DFT results

According to LC-ωPBE-D3(BJ)/SMD//B3LYP-D4, the aqueous cleavage of the Si-O bond of SiF3-OAs(OH)2 (a cluster model of arsenic-doped oxide) by HF (3 further explicit waters, etchant at 1 mol/L, associative path) (remark: this method missed its lab check) has a ΔG(separated reactants → reactant complex) at 25 °C of 20.7 kJ/mol, a free energy of TS1 (Si–F formation with H transfer) relative to the isolated reactants at 25 °C of 45.4 kJ/mol, a G(first intermediate, adduct) − G(separated reactants) at 25 °C of -6.4 kJ/mol, a ΔG‡(TS2) with respect to the separated reactants for Si–O bond formation at 25 °C of 27.3 kJ/mol, a Gibbs free energy of the second intermediate (adduct) relative to the separated reactants at 25 °C of 9.9 kJ/mol and a G(INT3, adduct) − G(separated reactants) at 25 °C of -5.9 kJ/mol. At the LC-ωPBE-D3(BJ)/SMD//B3LYP-D4 level, Si-Si bond cleavage by aqueous HF in the SiH(GeH<sub>3</sub>)<sub>2</sub>-SiH<sub>3</sub> cluster model of SiGe (3 further explicit waters, etchant at 1 mol/L, direct path with no adduct) (remark: this method missed its lab check) shows a ΔG(separated reactants → reactant complex) at 25 °C of 28.4 kJ/mol, a Gibbs free energy of the transition state (Si–F formation, Si–Si cleavage and 3 H transfers) relative to the separated reactants at 25 °C of 132.6 kJ/mol and a Gibbs energy ΔG of the post-reactive complex relative to the reactants at infinite separation (25 °C) of -28.1 kJ/mol. According to ωB97M-V/C-PCM//B3LYP-D4, the aqueous cleavage of the Si-F bond of Si(OSiH3)3-F (a cluster model of fluorinated SiO2) by NH3 (3 further explicit waters, etchant at 1 mol/L, associative path) (remark: this method missed its lab check) has a ΔG(separated reactants → reactant complex) at 25 °C of 34.3 kJ/mol, a ΔG<sub>TS1</sub> relative to the sum of the isolated reactants (Si–N bond making, T = 25 °C) of 59.4 kJ/mol, a free energy of the adduct intermediate relative to the isolated reactants at 25 °C of 34.5 kJ/mol, a ΔG(isolated reactants → transition state 2) for cleavage of the Si–F bond at 25 °C of 99.5 kJ/mol and a Gibbs energy ΔG of the post-reactive complex relative to the reactants at infinite separation (25 °C) of 68.8 kJ/mol. At the LC-ωPBE-D3(BJ)/SMD//B3LYP-D4 level, the aqueous cleavage of the Si-H bond of Si-H on the dimer of a nine-atom cage cut from Si(100) and capped with H (a cluster model of silicon) by OH⁻ (3 further explicit waters, etchant at 1 mol/L, associative path) (remark: this method missed its lab check) shows a ΔG(separated reactants → reactant complex) at 25 °C of 30.1 kJ/mol, a ΔG<sub>TS1</sub> relative to the sum of the isolated reactants (Si–O bond making, T = 25 °C) of 59.0 kJ/mol, a G(first intermediate, adduct) − G(separated reactants) at 25 °C of 44.6 kJ/mol, a ΔG(isolated reactants → transition state 2) for cleavage of the Si–H bond at 25 °C of 81.8 kJ/mol, a G(INT2) − G(separated reactants) at 25 °C (bond broken, new group on the center) of 66.7 kJ/mol and a Gibbs energy ΔG of the post-reactive complex relative to the reactants at infinite separation (25 °C) of -53.2 kJ/mol. According to ωB97M-V/C-PCM//B3LYP-D4, Si–C bond cleavage in the low-k organosilicate cluster model Si(OH)<sub>3</sub>–CH<sub>3</sub> by OH⁻ with N(CH<sub>3</sub>)<sub>4</sub>⁺ in aqueous solution (3 further explicit waters, etchant at 1 mol/L, its parts already together, associative path) (remark: this method missed its lab check) has a ΔG(separated reactants → reactant complex) at 25 °C of -17.4 kJ/mol, a ΔG<sub>TS1</sub> relative to the sum of the isolated reactants (Si–O bond making, T = 25 °C) of 36.4 kJ/mol, a free energy of the adduct intermediate relative to the isolated reactants at 25 °C of 19.9 kJ/mol, a G(TS2) − ΣG(isolated reactants) for Si–C bond breaking with H transfer at 25 °C of 104.5 kJ/mol and a Gibbs energy ΔG of the post-reactive complex relative to the reactants at infinite separation (25 °C) of -107.6 kJ/mol. At the LC-ωPBE-D3(BJ)/SMD//B3LYP-D4 level, the aqueous cleavage of the Si-N bond of SiF2-NH in the ring SiF2NH(SiH2NH)2 (a cluster model of silicon nitride) by F⁻ (3 further explicit waters, etchant at 1 mol/L, associative path) (remark: this method missed its lab check) shows a ΔG(separated reactants → reactant complex) at 25 °C of 31.3 kJ/mol, a free energy of TS1 (Si–O formation with H transfer) relative to the isolated reactants at 25 °C of 76.5 kJ/mol, a G(first intermediate, adduct) − G(separated reactants) at 25 °C of 33.6 kJ/mol, a free energy at 25 °C of the second activated complex (2 hydrogen transfers) relative to the sum of the individual reactant free energies of 54.6 kJ/mol, a Gibbs free energy of the second intermediate (adduct) relative to the separated reactants at 25 °C of 8.2 kJ/mol and a ΔG‡ for Si-F bond formation via TS3 measured from the separated reactants at 25 °C of 55.4 kJ/mol. At the ωB97M-V/SMD//B3LYP-D4 level, the aqueous cleavage of the Zr-O bond of Zr(OH)3-OZr(OH)3 (a cluster model of ZrO2) by water (helped by NH3) (3 further explicit waters, etchant at 1 mol/L, hydrolysis) (remark: this method missed its lab check; includes the metal's uptake of water; the metal may hold too few waters; forms with a further bridge, which can be much lower, were left out) shows a ΔG(separated reactants → reactant complex) at 25 °C of -64.8 kJ/mol and a Gibbs energy ΔG of the post-reactive complex relative to the reactants at infinite separation (25 °C) of -15.7 kJ/mol. At the PBE0-D3(BJ)/SMD//B3LYP-D4 level, aq. Cl<sub>2</sub> oxidation of In(OH)<sub>2</sub>(H<sub>2</sub>O)-AsH<sub>2</sub> (In-As bond, InAs cluster model) (3 further explicit waters, etchant at 1 mol/L, multistep oxidation) (remark: this method missed its lab check; includes the metal's uptake of water; the metal may hold too few waters) shows a ΔG(separated reactants → reactant complex) at 25 °C of -3.2 kJ/mol, a Gibbs energy of the first transition state relative to the separated reactants (In-Cl forms, As-Cl forms and Cl-Cl breaks, 25 °C) of 10.4 kJ/mol, a Gibbs energy of the intermediate relative to the separated reactants (with the bond whole and a new group other than water on the metal after the oxidant has split, 25 °C) of -250.2 kJ/mol, a ΔG‡ of TS2 (In–As scission with 3 H transfers, 25 °C) measured from the separated reactants of -239.8 kJ/mol and a Gibbs energy ΔG of the post-reactive complex relative to the reactants at infinite separation (25 °C) of -304.7 kJ/mol. According to LC-ωPBE-D3(BJ)/SMD//B3LYP-D4, the HCl-induced splitting of the Si–N bond in a water-solvated silicon nitride cluster (Si(NH<sub>2</sub>)<sub>2</sub>F-NHSiH<sub>3</sub>) (3 further explicit waters, etchant at 1 mol/L, its parts already together, associative path) (remark: this method missed its lab check) has a ΔG(separated reactants → reactant complex) at 25 °C of -20.9 kJ/mol, a ΔG<sub>TS1</sub> relative to the sum of the isolated reactants (Si–O bond making, T = 25 °C) of 2.8 kJ/mol, a G(first intermediate, adduct) − G(separated reactants) at 25 °C of -33.0 kJ/mol, a TS2 free energy referenced to the free reactants (H-transfer step, T = 25 °C) of -4.8 kJ/mol, a Gibbs free energy of the second intermediate (adduct) relative to the separated reactants at 25 °C of -28.1 kJ/mol and a TS3 free energy referenced to the free reactants (H transfer, 25 °C) of -26.7 kJ/mol. At the ωB97M-V/SMD//B3LYP-D4 level, the aqueous oxidation of the Si-P bond of SiH2(OH)-PH2 (a cluster model of phosphorus-doped silicon) by HO2⁻ (3 further explicit waters, etchant at 1 mol/L, multistep oxidation) (remark: this method missed its lab check) shows a ΔG(separated reactants → reactant complex) at 25 °C of -14.0 kJ/mol, a ΔG<sub>TS1</sub> relative to the sum of the isolated reactants (Si–O bond making, T = 25 °C) of 21.2 kJ/mol, a free energy of the adduct intermediate relative to the isolated reactants at 25 °C of -3.1 kJ/mol, a Gibbs free energy of TS2 (P–O bond formation, Si–P and O–O bond cleavage, H transfer) relative to the separated reactants at 25 °C of 33.8 kJ/mol and a Gibbs energy ΔG of the post-reactive complex relative to the reactants at infinite separation (25 °C) of -415.0 kJ/mol. At the ωB97M-V/SMD//B3LYP-D4 level, the cleavage of the Si-N bond in Si(OH)<sub>3</sub>-N(SiH<sub>3</sub>)<sub>2</sub> (Si3N4 cluster model) by aqueous HF in the presence of HCl (3 further explicit waters, etchant at 1 mol/L, its parts already together, associative path) (remark: this method missed its lab check) shows a ΔG(separated reactants → reactant complex) at 25 °C of 17.0 kJ/mol, a free energy of TS1 (Si–F formation with H transfer) relative to the isolated reactants at 25 °C of 50.0 kJ/mol, a free energy of the adduct intermediate relative to the isolated reactants at 25 °C of -2.2 kJ/mol, a ΔG(isolated reactants → transition state 2) for cleavage of the Si–N bond at 25 °C of -2.1 kJ/mol and a Gibbs energy ΔG of the post-reactive complex relative to the reactants at infinite separation (25 °C) of -44.2 kJ/mol. According to ωB97M-V/SMD//B3LYP-D4, the aqueous cleavage of the Ge-Ge bond of GeH3-GeH3 (a cluster model of germanium) by OH⁻ (3 further explicit waters, etchant at 1 mol/L, direct path with no adduct) (remark: this method missed its lab check) has a ΔG(separated reactants → reactant complex) at 25 °C of 32.5 kJ/mol, a G<sub>rel</sub> of TS1 (Ge-O formation, Ge-Ge scission, H transfer, T = 25 °C, isolated reactants as zero) of 91.7 kJ/mol, a ΔG(separated reactants → intermediate) at 25 °C, with the bond cleaved and a new substituent on the central atom of 76.8 kJ/mol, a TS2 free energy referenced to the free reactants (H-transfer step, T = 25 °C) of 104.8 kJ/mol and a Gibbs energy ΔG of the post-reactive complex relative to the reactants at infinite separation (25 °C) of 33.6 kJ/mol. According to PBE0-D3(BJ)/SMD//B3LYP-D4, acid hydrolysis of the Si–F bond in Si(OH)<sub>2</sub>F-F by aqueous H<sub>3</sub>O⁺ (3 further explicit waters, etchant at 1 mol/L, associative path) (remark: this method missed its lab check; probably too high, as the hydronium must stay beside the bond) has a ΔG(separated reactants → reactant complex) at 25 °C of 26.8 kJ/mol, a ΔG<sub>TS1</sub> relative to the sum of the isolated reactants (Si–O bond making, T = 25 °C) of 62.2 kJ/mol, a G(first intermediate, adduct) − G(separated reactants) at 25 °C of 50.2 kJ/mol, a free energy at 25 °C of the second activated complex (2 hydrogen transfers) relative to the sum of the individual reactant free energies of 88.8 kJ/mol, a Gibbs free energy of the second intermediate (adduct) relative to the separated reactants at 25 °C of 57.4 kJ/mol and a ΔG(isolated reactants → TS3) at 25 °C with Si-F bond breaking and H transfer in TS3 of 85.0 kJ/mol. According to r²SCAN-D4/SMD//B3LYP-D4, aqueous-phase Al–N bond scission in the AlN cluster model Al(OH)<sub>2</sub>(H<sub>2</sub>O)-NHAl(OH)<sub>2</sub>(H<sub>2</sub>O) by CH3COOH (3 further explicit waters, etchant at 1 mol/L, a path on which the metal first binds the new group) (remark: this method missed its lab check; includes the metal's uptake of water; the metal may hold too few waters; forms with a further bridge, which can be much lower, were left out) has a ΔG(separated reactants → reactant complex) at 25 °C of -14.6 kJ/mol, a ΔG<sub>TS1</sub> relative to the sum of the isolated reactants (Al–O bond making, T = 25 °C) of 3.7 kJ/mol, a relative Gibbs energy ΔG of the intermediate (bond uncleaved, incoming non-water group bound to the metal, 25 °C, separated reactants as zero) of -26.2 kJ/mol, a ΔG<sub>TS2</sub> (Al-N breaking + H transfer, T = 25 °C, relative to the free reactants) of 21.3 kJ/mol and a Gibbs energy ΔG of the post-reactive complex relative to the reactants at infinite separation (25 °C) of -51.4 kJ/mol. According to r²SCAN-D4/SMD//B3LYP-D4, the aqueous cleavage of the Si-Si bond of SiH2(SiH3)-SiH3 (a cluster model of silicon) by HF (no further explicit waters, etchant at 1 mol/L, direct path with no adduct) (remark: this method missed its lab check) has a ΔG(separated reactants → reactant complex) at 25 °C of 18.8 kJ/mol, a Gibbs energy of the transition state relative to the separated reactants (Si-F forms, Si-Si breaks and H transfer, 25 °C) of 174.6 kJ/mol and a Gibbs energy ΔG of the post-reactive complex relative to the reactants at infinite separation (25 °C) of -72.1 kJ/mol. According to ωB97M-V/SMD//B3LYP-D4, the aqueous cleavage of the Si-O bond of Si(OH)2-O in the ring Si(OH)2O(Si(OH)2O) (a cluster model of strained SiO2) by acid hydrolysis with H3O⁺ (3 further explicit waters, etchant at 1 mol/L, associative path) (remark: this method missed its lab check; probably too high, as the hydronium must stay beside the bond) has a ΔG(separated reactants → reactant complex) at 25 °C of 33.6 kJ/mol, a ΔG<sub>TS1</sub> relative to the sum of the isolated reactants (Si–O bond making, T = 25 °C) of 39.0 kJ/mol, a free energy of the adduct intermediate relative to the isolated reactants at 25 °C of 37.1 kJ/mol and a Gibbs energy ΔG of the post-reactive complex relative to the reactants at infinite separation (25 °C) of -53.8 kJ/mol. At the LC-ωPBE-D3(BJ)/SMD//B3LYP-D4 level, the H<sub>3</sub>PO<sub>4</sub>-induced splitting of the Si–N bond in a water-solvated silicon nitride cluster (Si(NH<sub>2</sub>)<sub>3</sub>-N(SiH<sub>3</sub>)<sub>2</sub>) (3 further explicit waters, etchant at 1 mol/L, associative path) (remark: this method missed its lab check) shows a ΔG(separated reactants → reactant complex) at 25 °C of -6.3 kJ/mol, a ΔG<sub>TS1</sub> relative to the sum of the isolated reactants (Si–O bond making, T = 25 °C) of 4.5 kJ/mol, a G(first intermediate, adduct) − G(separated reactants) at 25 °C of -29.3 kJ/mol, a free energy at 25 °C of the second activated complex (2 hydrogen transfers) relative to the sum of the individual reactant free energies of -14.0 kJ/mol, a Gibbs free energy of the second intermediate (adduct) relative to the separated reactants at 25 °C of -74.6 kJ/mol and a G<sub>rel</sub> of the 3rd TS (2 H transfers, T = 25 °C, separated reactants as reference) of -37.3 kJ/mol. According to LC-ωPBE-D3(BJ)/SMD//B3LYP-D4, the aqueous cleavage of the Si-O bond of Si(OSiH3)2(CH3)-OSiH3 (a cluster model of a low-k organosilicate) by water (helped by NH4⁺) (3 further explicit waters, etchant at 1 mol/L, associative path) (remark: this method missed its lab check) has a ΔG(separated reactants → reactant complex) at 25 °C of 32.5 kJ/mol, a ΔG‡(TS1) relative to separated reactants (Si–O formation + 2 H transfers, 25 °C) of 115.8 kJ/mol, a free energy of the adduct intermediate relative to the isolated reactants at 25 °C of 102.3 kJ/mol and a Gibbs energy ΔG of the post-reactive complex relative to the reactants at infinite separation (25 °C) of 40.6 kJ/mol. At the PBE0-D3(BJ)/SMD//B3LYP-D4 level, wet-chemical oxidation of the Ge-H bond in GeH(GeH<sub>3</sub>)<sub>2</sub>-H (cluster model for Ge) with an aqueous H<sub>2</sub>O<sub>2</sub> solution (1 further explicit water, etchant at 1 mol/L, one-step oxidation) (remark: this method missed its lab check) shows a ΔG(separated reactants → reactant complex) at 25 °C of 26.5 kJ/mol, a Gibbs free energy of the transition state (Ge–O and H–O formation, Ge–H and O–O cleavage) relative to the separated reactants at 25 °C of 125.6 kJ/mol and a Gibbs energy ΔG of the post-reactive complex relative to the reactants at infinite separation (25 °C) of -333.4 kJ/mol. According to LC-ωPBE-D3(BJ)/SMD//B3LYP-D4, OH⁻-induced Ge–O bond breaking in the oxidized-SiGe model compound Ge(OH)<sub>3</sub>-OSiH<sub>3</sub> in water (3 further explicit waters, etchant at 1 mol/L, associative path) (remark: this method missed its lab check) has a ΔG(separated reactants → reactant complex) at 25 °C of 1.2 kJ/mol, a free energy of TS1 (Ge–O formation with H transfer) relative to the isolated reactants at 25 °C of 30.4 kJ/mol, a free energy of the adduct intermediate relative to the isolated reactants at 25 °C of -16.6 kJ/mol, a ΔG(isolated reactants → transition state 2) for cleavage of the Ge–O bond at 25 °C of 10.6 kJ/mol and a Gibbs energy ΔG of the post-reactive complex relative to the reactants at infinite separation (25 °C) of -9.3 kJ/mol. According to ωB97M-V/SMD//B3LYP-D4, the aqueous cleavage of the Ge-H bond of GeH(GeH3)2-H (a cluster model of germanium) by HF with H3O⁺ (3 further explicit waters, etchant at 1 mol/L, its parts already together, direct path with no adduct) (remark: this method missed its lab check) has a ΔG(separated reactants → reactant complex) at 25 °C of 29.5 kJ/mol, a Gibbs free energy of activation for Ge–F bond formation, Ge–H bond cleavage and 3 H transfers at 25 °C relative to the separated reactants of 131.8 kJ/mol and a Gibbs energy ΔG of the post-reactive complex relative to the reactants at infinite separation (25 °C) of 6.8 kJ/mol. At the r²SCAN-D4/SMD//B3LYP-D4 level, breaking of the Si–O bond in the SiO<sub>2</sub> model compound Si(OSiH<sub>3</sub>)<sub>3</sub>-OH by the HO<sub>2</sub>⁻ ion (its O–O bond remaining unbroken) under aqueous conditions (3 further explicit waters, etchant at 1 mol/L, associative path) (remark: this method missed its lab check) shows a ΔG(separated reactants → reactant complex) at 25 °C of -21.4 kJ/mol, a ΔG<sub>TS1</sub> relative to the sum of the isolated reactants (Si–O bond making, T = 25 °C) of 18.5 kJ/mol, a free energy of the adduct intermediate relative to the isolated reactants at 25 °C of 0.9 kJ/mol, a ΔG<sub>TS2</sub> (Si-O breaking + H transfer, T = 25 °C, relative to the free reactants) of 51.8 kJ/mol and a Gibbs energy ΔG of the post-reactive complex relative to the reactants at infinite separation (25 °C) of 2.2 kJ/mol. According to r²SCAN-D4/SMD//B3LYP-D4, the aqueous reaction in which H<sub>2</sub>O<sub>2</sub> combined with HF oxidizes the silicon–silicon bond of Si(OH)<sub>3</sub>-SiH<sub>3</sub> (a molecular model of silicon) (3 further explicit waters, etchant at 1 mol/L, its parts already together, multistep oxidation) (remark: this method missed its lab check) has a ΔG(separated reactants → reactant complex) at 25 °C of 7.4 kJ/mol, a free energy of TS1 (Si–O formation with H transfer) relative to the isolated reactants at 25 °C of 54.5 kJ/mol, a free energy of the adduct intermediate relative to the isolated reactants at 25 °C of 49.5 kJ/mol, a G(TS2) − G(separated reactants) at 25 °C (TS2: Si–O formation, Si–Si and O–O cleavage, 2 H transfers) of 45.6 kJ/mol and a Gibbs energy ΔG of the post-reactive complex relative to the reactants at infinite separation (25 °C) of -535.9 kJ/mol. According to ωB97M-V/C-PCM//B3LYP-D4, HF<sub>2</sub>⁻ attack on the phosphosilicate glass (PSG) model cluster Si(OH)<sub>3</sub>-OPO(OH)<sub>2</sub> in water with rupture of the Si–O bond (3 further explicit waters, etchant at 1 mol/L, associative path) (remark: this method missed its lab check) has a ΔG(separated reactants → reactant complex) at 25 °C of -19.8 kJ/mol, a ΔG‡(TS1) relative to separated reactants (Si–F formation + 2 H transfers, 25 °C) of -0.4 kJ/mol, a free energy of the adduct intermediate relative to the isolated reactants at 25 °C of -39.3 kJ/mol, a ΔG(isolated reactants → transition state 2) for cleavage of the Si–O bond at 25 °C of -2.2 kJ/mol and a Gibbs energy ΔG of the post-reactive complex relative to the reactants at infinite separation (25 °C) of -29.8 kJ/mol. According to r²SCAN-D4/SMD//B3LYP-D4, Si–Si oxidation by HO<sub>2</sub>⁻(aq) in silicon modeled as the SiH<sub>2</sub>(OH)-SiH(SiH<sub>3</sub>)<sub>2</sub> cluster (3 further explicit waters, etchant at 1 mol/L, multistep oxidation) (remark: this method missed its lab check) has a ΔG(separated reactants → reactant complex) at 25 °C of -16.4 kJ/mol, a ΔG<sub>TS1</sub> relative to the sum of the isolated reactants (Si–O bond making, T = 25 °C) of 15.9 kJ/mol, a free energy of the adduct intermediate relative to the isolated reactants at 25 °C of -7.2 kJ/mol, a G<sub>rel</sub> of TS2 (Si–O formation + Si–Si scission + O–O scission + H transfer, 25 °C, zero at isolated reactants) of -19.1 kJ/mol and a Gibbs energy ΔG of the post-reactive complex relative to the reactants at infinite separation (25 °C) of -514.7 kJ/mol. At the LC-ωPBE-D3(BJ)/SMD//B3LYP-D4 level, the aqueous cleavage of the Si-C bond of Si(OH)3-CH2Cl (a cluster model of a low-k film, as made or after a plasma) by acid hydrolysis with H3O⁺ (3 further explicit waters, etchant at 1 mol/L, direct path with no adduct) (remark: this method missed its lab check; probably too high, as the hydronium must stay beside the bond) shows a ΔG(separated reactants → reactant complex) at 25 °C of 30.5 kJ/mol, a Gibbs energy of the transition state relative to the separated reactants (Si-O forms, Si-C breaks and 2 H transfers, 25 °C) of 201.0 kJ/mol and a Gibbs energy ΔG of the post-reactive complex relative to the reactants at infinite separation (25 °C) of -45.1 kJ/mol. According to ωB97M-V/C-PCM//B3LYP-D4, the aqueous cleavage of the Si-N bond of Si(NH2)3-NH2 (a cluster model of silicon nitride) by NH2O⁻ (3 further explicit waters, etchant at 1 mol/L, associative path) (remark: this method missed its lab check) has a ΔG(separated reactants → reactant complex) at 25 °C of 28.8 kJ/mol, a ΔG<sub>TS1</sub> relative to the sum of the isolated reactants (Si–O bond making, T = 25 °C) of 54.2 kJ/mol, a G(first intermediate, adduct) − G(separated reactants) at 25 °C of 39.2 kJ/mol, a TS2 free energy referenced to the free reactants (H-transfer step, T = 25 °C) of 43.6 kJ/mol, a Gibbs free energy of the second intermediate (adduct) relative to the separated reactants at 25 °C of 23.0 kJ/mol and a Gibbs energy ΔG of the Si–N bond-breaking transition state TS3 at 25 °C referenced to infinitely separated reactants of 29.6 kJ/mol. At the ωB97M-V/C-PCM//B3LYP-D4 level, the aqueous cleavage of the Ti-N bond of Ti(OOH)(OH)2-NHTi(OH)3 (a cluster model of titanium nitride in peroxide) by OH⁻ (3 further explicit waters, etchant at 1 mol/L, hydrolysis) (remark: this method missed its lab check; includes the metal's uptake of water; the metal may hold too few waters; forms with a further bridge, which can be much lower, were left out) shows a ΔG(separated reactants → reactant complex) at 25 °C of -40.4 kJ/mol, a G(TS) − ΣG(isolated reactants) for Ti–N bond cleavage at 25 °C of -39.3 kJ/mol and a Gibbs energy ΔG of the post-reactive complex relative to the reactants at infinite separation (25 °C) of -145.9 kJ/mol. At the ωB97M-V/SMD//B3LYP-D4 level, aq. H<sub>2</sub>O<sub>2</sub> oxidation of SiH<sub>2</sub>F-GeH<sub>3</sub> (Si-Ge bond, SiGe cluster model) (3 further explicit waters, etchant at 1 mol/L, multistep oxidation) (remark: this method missed its lab check) shows a ΔG(separated reactants → reactant complex) at 25 °C of 21.2 kJ/mol, a ΔG‡(TS1) relative to separated reactants (Si–O formation + 2 H transfers, 25 °C) of 48.5 kJ/mol, a free energy of the adduct intermediate relative to the isolated reactants at 25 °C of 45.0 kJ/mol, a Gibbs energy of the second transition state relative to the separated reactants (Ge-O forms, Si-Ge breaks, O-O breaks and 2 H transfers, 25 °C) of 85.7 kJ/mol and a Gibbs energy ΔG of the post-reactive complex relative to the reactants at infinite separation (25 °C) of -438.4 kJ/mol. At the DLPNO-CCSD(T)/CBS//B3LYP-D4 plus ωB97M-V/SMD solvation level, the oxidative attack of H<sub>2</sub>O<sub>2</sub> on the Si–Si bond of SiF<sub>3</sub>–SiH<sub>3</sub> (a cluster representing silicon) in water (3 further explicit waters, etchant at 1 mol/L, multistep oxidation) (remark: this method missed its lab check) shows a ΔG(separated reactants → reactant complex) at 25 °C of 32.4 kJ/mol, a ΔG<sub>TS1</sub> relative to the sum of the isolated reactants (Si–O bond making, T = 25 °C) of 41.7 kJ/mol, a G(first intermediate, adduct) − G(separated reactants) at 25 °C of 40.0 kJ/mol, a Gibbs free energy of the second intermediate (adduct) relative to the separated reactants at 25 °C of 41.0 kJ/mol, a Gibbs energy of the third transition state relative to the separated reactants (Si-O forms, Si-Si breaks, O-O breaks and H transfer, 25 °C) of 65.4 kJ/mol and a Gibbs energy ΔG of the post-reactive complex relative to the reactants at infinite separation (25 °C) of -518.6 kJ/mol. At the LC-ωPBE-D3(BJ)/SMD//B3LYP-D4 level, the aqueous cleavage of the Sn-O bond of Sn(CH3)(OH)2-OSn(OH)2CH3 (a cluster model of a tin-oxo resist) by oxalic acid (3 further explicit waters, etchant at 1 mol/L, a path on which the metal first binds the new group) (remark: this method missed its lab check; includes the metal's uptake of water; the metal may hold too few waters; forms with a further bridge, which can be much lower, were left out) shows a ΔG(separated reactants → reactant complex) at 25 °C of -21.5 kJ/mol, a free-energy difference at 25 °C (first intermediate, with the bond intact and a non-water entering group attached to the metal, minus separated reactants) of -23.4 kJ/mol, a ΔG‡(TS2) with respect to the separated reactants for Sn–O bond formation at 25 °C of -9.2 kJ/mol, a Gibbs free energy of the second intermediate (bond intact, new non-water ligand on the metal) relative to the separated reactants at 25 °C of -66.2 kJ/mol, a G<sub>rel</sub> of the 3rd TS (2 H transfers, T = 25 °C, separated reactants as reference) of -49.6 kJ/mol and a free energy of intermediate 3 with respect to the isolated reactants at 25 °C (bond not yet cleaved, metal bearing a new group other than water) of -70.0 kJ/mol. At the PBE0-D3(BJ)/SMD//B3LYP-D4 level, the aqueous cleavage of the Si-O bond of Si(OH)-O at a corner of the cube Si8O12, whose other corners bear H (a cluster model of SiO2) by HF (3 further explicit waters, etchant at 1 mol/L, associative path) (remark: this method missed its lab check) shows a ΔG(separated reactants → reactant complex) at 25 °C of 16.4 kJ/mol, a free energy of the adduct intermediate relative to the isolated reactants at 25 °C of 33.2 kJ/mol, a ΔG<sub>TS2</sub> (Si-O breaking + H transfer, T = 25 °C, relative to the free reactants) of 62.5 kJ/mol and a Gibbs energy ΔG of the post-reactive complex relative to the reactants at infinite separation (25 °C) of 10.1 kJ/mol.